Simulation summary

When B on C's site next to N on C's site in 3C-SiC (F-43m) (in its lowest form at each charge) is calculated with hybrid DFT (HSE06) (remark: not checked against measurements), the relaxation volume ΔV_rel of the 0 charge state is 2.2 Å3, the biaxial strain coefficient of the defect formation energy ((001) plane, tensile positive), lowest value over all orientations, charge state 0 is -46 meV/%, the (dE_f/dε_∥)_max over orientations, (001) biaxial strain, tension positive, q = 0 is -36 meV/%, the strain sensitivity of the defect formation energy under [110] uniaxial tensile stress, signed minimum over orientations (q = 0) is -25 meV/% and the strain derivative of the defect formation energy for uniaxial stress along [110] (tensile strain positive), charge state 0, maximum over defect orientations is -18 meV/%.